1. YPt8Cu4(100) in I4/mmm, tetragonal: DFT (r2SCAN) surface formation energy 1.59 J m-2
2. Pt2Al3(01-11) in P-3m1, trigonal: DFT (r2SCAN) surface formation energy 1.34 J m-2
3. In2O3(010) in Pnma, orthorhombic: DFT (r2SCAN) (remark: perhaps lowered by a distortion) surface formation energy 0.95 J m-2
4. ThFe5(21-30) in P6/mmm, hexagonal: DFT (r2SCAN) surface formation energy 2.02 J m-2
5. ZrNi4Si2 in P42/mnm, (310) surface, no spin: DFT (r2SCAN) surface formation energy 2.35 J m-2
6. Na5In2Ga3O10(121) in I-4, tetragonal: r2SCAN+rVV10 (remark: may be polar) surface formation energy 1.27 J m-2
7. Ba8ZnB6N12 in Fd-3m, (111) surface: DFT (r2SCAN) surface formation energy 0.71 J m-2
8. Ba3CaH2S3(110) in P4/mmm, tetragonal: DFT (r2SCAN) surface formation energy 0.38 J m-2
9. Fe2NiAl3(103) in Pmmm, orthorhombic: DFT (r2SCAN) surface formation energy 1.76 J m-2
10. Lu12Zr10GeSiO42(-122) in P1, triclinic: DFT (r2SCAN) surface formation energy 1.03 J m-2
11. CdSc2Te4(100) in Fd-3m, cubic: r2SCAN+rVV10 (remark: may be polar) surface formation energy 0.59 J m-2
12. Al3RuO6(0001) in R3, rhombohedral: DFT (r2SCAN) surface formation energy 1.70 J m-2